Computed values

[r2SCAN+U+rVV10] Cr2MoO8 in Cm, No. 8: theoretical least direct gap = 1.39 eV